| crystal | symmetry | case | method | remark | result |
|---|---|---|---|---|---|
| bare Si(100), with buckled dimers (p(2×2)) | - | N atom (bonded to 2 C and Ta, and to Si of the surface; N-C 1.48 Å, N-Ta 2.47 Å, N-surface Si 1.89 Å) of intact adsorbed Ta(NMe2)5, coverage 0.85 per nm² | r²SCAN ΔSCF on r²SCAN+rVV10 geometries | not checked against measurements; partly dissociated, with a bond stretched by over 18%; at best metastable, as a reacted form is lower | core-level N 1s binding-energy shift (relative to N bonded to 2 C and Ta in gaseous Ta(NMe2)5, 1.44, 1.45 and 2.03 Å from its heavy neighbours) 1.97 eV; initial-state part of the N 1s shift (relative to N bonded to 2 C and Ta in gaseous Ta(NMe2)5, 1.44, 1.45 and 2.03 Å from its heavy neighbours) 3.57 eV; final-state (screening) part of the N 1s shift (relative to N bonded to 2 C and Ta in gaseous Ta(NMe2)5, 1.44, 1.45 and 2.03 Å from its heavy neighbours) -1.60 eV |
| β-Si3N4(0001) (6.0 NH2/nm², 6.0 NH/nm²) | - | N atom (in C6H23HfN6Ti; bonded to 2 H and Hf; accepting an H bond from N) of the adsorbed product of the step Hf-N-H* + Ti(NMe2)4 → Hf-N-Ti(NMe2)3* + HNMe2 (earlier: HfCl4 binds at N-H and loses Cl as HCl, then NH3 replaces the grafted group's Cl with NH2, releasing HCl (three times)), coverage 0.67 per nm² | r²SCAN ΔSCF on r²SCAN+rVV10 geometries | not checked against measurements; the product may have lower forms | core-level N 1s binding-energy shift (relative to N bonded to 3 H in gaseous NH3) -4.67 eV; initial-state part of the N 1s shift (relative to N bonded to 3 H in gaseous NH3) -1.92 eV; final-state (screening) part of the N 1s shift (relative to N bonded to 3 H in gaseous NH3) -2.75 eV |
| amorphous Al2O3 with 7.2 OH groups/nm² | - | N atom (in C12H31N4W; bonded to H, 2 C and W; donating an H bond to O) of reacted W(NtBu)2(NMe2)2 (turned into C12H31N4W (with H from the slab, on O)), coverage 0.45 per nm² | HSE06 ΔSCF on r²SCAN+rVV10 geometries | not checked against measurements; one small patch, and a learned potential made the glass; the surface is metastable, as it has a lower form; other products may be lower | core-level N 1s binding-energy shift (relative to N bonded to 2 C and W in gaseous W(NtBu)2(NMe2)2) 1.92 eV |
| α-cristobalite SiO2(101) with 4.9 single silanols per nm² | - | N atom (in C9H22N3, which has no bond to the surface; bonded to H and 2 C; donating an H bond to O) of reacted N,N'-diisopropyl-N'',N''-dimethylguanidine (turned into C9H22N3 (with H from the slab, with no bond to the surface)), coverage 0.61 per nm² | r²SCAN ΔSCF on r²SCAN+rVV10 geometries | not checked against measurements; other products may be lower | core-level N 1s binding-energy shift (relative to N bonded to H and 2 C in gaseous Hguan) 0.59 eV; initial-state part of the N 1s shift (relative to N bonded to H and 2 C in gaseous Hguan) 1.46 eV; final-state (screening) part of the N 1s shift (relative to N bonded to H and 2 C in gaseous Hguan) -0.87 eV |
| sinoite (disilicon dinitride oxide) | - | complex formed by a H interstitial and Si-site P, charge 0, atom: N with 1 P at 1.69 Å and 2 Si at 1.73 to 1.76 Å, 1.7 Å from the defect | r²SCAN ΔSCF | such values missed their lab check | core-level N 1s binding-energy shift (relative to the perfect crystal) 0.29 eV; initial-state part of the N 1s shift (relative to the perfect crystal) 0.43 eV; final-state (screening) part of the N 1s shift (relative to the perfect crystal) -0.14 eV |
| clean NiAl(110) | - | N atom (bonded to 2 N, and to Ni of the surface) of intact adsorbed benzotriazole, coverage 1.08 per nm² | PBEsol ΔSCF on r²SCAN+rVV10 geometries | not checked against measurements | core-level N 1s binding-energy shift (relative to N bonded to 2 N in gaseous benzotriazole, after adding the adsorbate-free surface's work function) -1.00 eV |
| Si3N4/Al0.25Ga0.75N (polar faces) | - | N atom (bonded to 1 H at 1.01 Å and 2 Si at 1.68 to 1.72 Å; 3.6 Å from the defect's centre; 3.2 Å into the amorphous Si3N4 from the interface at the metal face (0001) of Al0.25Ga0.75N) at an N vacancy (charge +1; 3.4 Å into the amorphous Si3N4 from the interface at the metal face (0001) of Al0.25Ga0.75N) in a stack | r²SCAN ΔSCF on HSE06 geometries | atoms' shifts narrowly missed their lab check; one small model of the interface; includes this model's interface dipole | core-level N 1s binding-energy shift (relative to the mean line inside the Al0.25Ga0.75N without the defect) 0.63 eV |
| pristine iridium (111) substrate | - | N atom (in C6H18N3Si; bonded to 2 C and Si) of reacted SiH(NMe2)3 (split into C6H18N3Si (on Ir) and H (on Ir)), coverage 0.98 per nm² | PBEsol ΔSCF on r²SCAN+rVV10 geometries | not checked against measurements; other products may be lower; the hole is probably overscreened in this small cell | core-level N 1s binding-energy shift (relative to N bonded to 2 C and Si in gaseous SiH(NMe2)3, after adding the adsorbate-free surface's work function) 0.34 eV |
| OH-terminated m-ZrO2(-111) (4.5 bridging OH nm⁻²) | - | N atom (in C6H4N3; bonded to 2 N, and to Zr of the surface) of reacted benzotriazole (split into C6H4N3 (on Zr) and H (on O)), coverage 0.75 per nm² | HSE06 ΔSCF on r²SCAN+rVV10 geometries | not checked against measurements; other products may be lower | core-level N 1s binding-energy shift (relative to N bonded to 2 N in gaseous benzotriazole) -1.13 eV |
| clean CoSi2(111) surface with Si–Co–Si trilayer termination | - | N atom (in N2; bonded to N) of reacted N2O (split into N2 (on Co) and O (on Si)), coverage 0.91 per nm² | r²SCAN ΔSCF on r²SCAN+rVV10 geometries | not checked against measurements; other products may be lower | core-level N 1s binding-energy shift (relative to N bonded to N in gaseous N2O, after adding the adsorbate-free surface's work function) -4.64 eV; initial-state part of the N 1s shift (relative to N bonded to N in gaseous N2O, after adding the adsorbate-free surface's work function) 0.24 eV; final-state (screening) part of the N 1s shift (relative to N bonded to N in gaseous N2O, after adding the adsorbate-free surface's work function) -4.88 eV |
| bare amorphous InGaZnO4 | - | N atom (bonded to 2 C and Si, and to Zn of the surface; one of 2 alike) of intact adsorbed SiMe2(NMe2)2, coverage 0.86 per nm² | PBEsol ΔSCF on r²SCAN+rVV10 geometries | not checked against measurements; one small patch, and a learned potential made the glass | core-level N 1s binding-energy shift (relative to N bonded to 2 C and Si in gaseous SiMe2(NMe2)2) 2.05 eV |
| clean MgO(100) | - | N atom (bonded to 3 Si, and to Mg of the surface) of intact adsorbed trisilylamine, coverage 0.71 per nm² | HSE06 ΔSCF on r²SCAN+rVV10 geometries | not checked against measurements; at best metastable, as a reacted form is lower | core-level N 1s binding-energy shift (relative to N bonded to 3 Si in gaseous SiH3(NSi2H6)) -1.55 eV |
| wurtzite GaN | P63mc | B on Ga's site, charge 0, atom: N with 4 Ga at 1.93 to 1.94 Å, 3.3 Å from the defect | r²SCAN ΔSCF | such values missed their lab check | core-level N 1s binding-energy shift (relative to the perfect crystal) -0.10 eV; initial-state part of the N 1s shift (relative to the perfect crystal) -0.15 eV; final-state (screening) part of the N 1s shift (relative to the perfect crystal) 0.05 eV |
| OH-terminated m-HfO2(001) (7.6 bridging OH nm⁻²) | - | N atom (in C6H18HfN3; bonded to 2 C and Hf; one of 2 alike) of the adsorbed product of the step O-H* + Hf(NMe2)4 → O-Hf(NMe2)3* + HNMe2, coverage 0.95 per nm² | HSE06 ΔSCF on r²SCAN+rVV10 geometries | not checked against measurements; the product may have lower forms | core-level N 1s binding-energy shift (relative to N bonded to 2 C and Hf in gaseous Hf(NMe2)4) -0.53 eV |
| amorphous HfO2 between TiN(001) electrodes with 5.2 more O per nm² | - | N atom (bonded to 1 C at 1.37 Å, 2 Ti at 2.00 to 2.14 Å and 1 Hf at 2.44 Å; bonded to the added C; 1.2 Å outside the electrode's outer plane) at C on O's site (in the electrode's outer plane) in a stack | r²SCAN ΔSCF | atoms' shifts narrowly missed their lab check; one small model of the interface; the stack has a lower, rebuilt form; includes a wider rearrangement of the stack; atoms move off their sites | core-level N 1s binding-energy shift (relative to the same atom without the defect) 0.52 eV |
| SiO2-covered GaN(1-100) | - | N atom (bonded to 1 Si at 1.79 Å and 3 Ga at 1.96 to 2.00 Å; 0.7 Å into the GaN from the interface) in a stack | HSE06 ΔSCF | atoms' shifts narrowly missed their lab check; one small model of the interface | core-level N 1s binding-energy shift (relative to the mean line inside the GaN) 0.41 eV |
| wurtzite aluminum nitride | P63mc | Al-site Ir, charge +2, atom: N with 1 Ir at 1.93 Å and 3 Al at 1.95 Å, 1.9 Å from the defect | PBEsol ΔSCF on r²SCAN geometries | such values missed their lab check | core-level N 1s binding-energy shift (relative to the perfect crystal) 2.06 eV |
| diamond-cubic Ge | Fd-3m | Al on Ge's site next to N on Ge's site, at the measured lattice, charge 0, atom: N with 1 Al at 2.01 Å and 3 Ge at 2.11 to 2.12 Å, part of the defect | HSE06 ΔSCF on r²SCAN geometries | such values missed their lab check; one k-point can split like atoms by about 0.3 eV; less sure, as charge may have moved towards the hole | core-level N 1s binding-energy shift (relative to N on Ge's site at charge -1) 1.37 eV |
| clean RuAl(110) | - | N atom (bonded to 2 H and C, and to Ru of the surface) of intact adsorbed tBuNH2, coverage 1.00 per nm² | PBEsol ΔSCF on r²SCAN+rVV10 geometries | not checked against measurements | core-level N 1s binding-energy shift (relative to N bonded to 2 H and C in gaseous tBuNH2, after adding the adsorbate-free surface's work function) 0.00 eV |
| 4H-silicon carbide | P63mc | complex formed by C-site N and Si-site As, 4H polytype, charge 0, on the Si site with 4 C at 1.88 to 1.89 Å and the C site with 4 Si at 1.88 to 1.90 Å, atom: N with 3 Si at 1.73 to 1.77 Å, part of the defect | HSE06 ΔSCF on r²SCAN geometries | such values missed their lab check | core-level N 1s binding-energy shift (relative to N on C's site at charge +1) -2.60 eV |
| wurtzite ZnO | P63mc | N on O's site next to Sn on Zn's site, charge +1, atom: N with 3 Zn at 1.96 to 1.97 Å and 1 Sn at 1.97 Å, part of the defect | HSE06 ΔSCF on r²SCAN geometries | such values missed their lab check | core-level N 1s binding-energy shift (relative to N on O's site at charge -1) 2.19 eV |
| clean InP(110) | - | N atom (in C2H6N; bonded to 2 C, and to In of the surface) of the adsorbed product of the step SiMe3(NMe2) → SiMe3* + NMe2*, coverage 0.68 per nm² | HSE06 ΔSCF on r²SCAN+rVV10 geometries | not checked against measurements; the product may have lower forms | core-level N 1s binding-energy shift (relative to N bonded to 2 C and Si in gaseous SiMe3(NMe2)) -2.11 eV |
| pristine ruthenium (0001) substrate | - | N atom (in C8H20N2Si; bonded to 2 C and Si, and to Ru of the surface) of reacted SiH2(NEt2)2 (split into C8H20N2Si (on Ru) and 2 × H (on Ru)), coverage 0.63 per nm² | r²SCAN ΔSCF on r²SCAN+rVV10 geometries | not checked against measurements; other products may be lower | core-level N 1s binding-energy shift (relative to N bonded to 2 C and Si in gaseous SiH2(NEt2)2, after adding the adsorbate-free surface's work function) 0.30 eV; initial-state part of the N 1s shift (relative to N bonded to 2 C and Si in gaseous SiH2(NEt2)2, after adding the adsorbate-free surface's work function) 2.85 eV; final-state (screening) part of the N 1s shift (relative to N bonded to 2 C and Si in gaseous SiH2(NEt2)2, after adding the adsorbate-free surface's work function) -2.55 eV |
| Si3N4 on the polar faces of GaN | - | N atom (bonded to 2 Si at 1.74 to 1.76 Å and 1 Ga at 1.90 Å; 3.0 Å from the defect's centre; 1.1 Å into the amorphous Si3N4 from the interface at the Ga face (0001) of GaN) at an N vacancy (charge +1; 1.4 Å into the GaN from the interface at the Ga face (0001) of GaN) in a stack | HSE06 ΔSCF | atoms' shifts narrowly missed their lab check; one small model of the interface; includes this model's interface dipole | core-level N 1s binding-energy shift (relative to the mean line inside the GaN without the defect) 0.29 eV |